crystal  system  functional  remark  result
a free-standing (010) film of 6 cation layers cut from polar orthorhombic (Pca21) HfO2  polar axis c, bare  r2SCAN+rVV10  not checked against measurements  spacing between cation layers 1 and 2 (counted from the surface, mean of both faces) 2.248 Å; spacing between cation layers 2 and 3 (counted from the surface, mean of both faces) 2.692 Å; spacing between cation layers 3 and 4 (counted from the surface, mean of both faces) 2.312 Å
unsupported 6-cation-layer Hf<sub>0.5</sub>Zr<sub>0.5</sub>O<sub>2</sub> (110) slab cleaved from the tetragonal P42/nmc phase  Miller indices referred to a 3.6 × 3.6 × 5.2 Å cell, alternating Hf and Zr planes, clean surface  r2SCAN+rVV10  not checked against measurements; it may have no barrier to the lower form; only metastable  spacing between cation layers 1 and 2 (counted from the surface, mean of both faces) 2.592 Å; spacing between cation layers 2 and 3 (counted from the surface, mean of both faces) 2.557 Å; spacing between cation layers 3 and 4 (counted from the surface, mean of both faces) 2.547 Å
unsupported (111) nanosheet comprising 5 cationic layers of orthorhombic Pca21-ZrO<sub>2</sub>  polar axis along c, 1×2 cell, F⁻ adsorption on the positive face and F-for-O substitution on the negative face, 3 of each per 92 Å² cell  r2SCAN+rVV10  not checked against measurements  spacing between cation layers 1 and 2 (counted from the polarization's positive face) 2.936 Å; spacing between cation layers 2 and 3 (counted from the polarization's positive face) 2.926 Å; spacing between cation layers 3 and 4 (counted from the polarization's positive face) 2.953 Å; spacing between cation layers 4 and 5 (counted from the polarization's positive face) 2.954 Å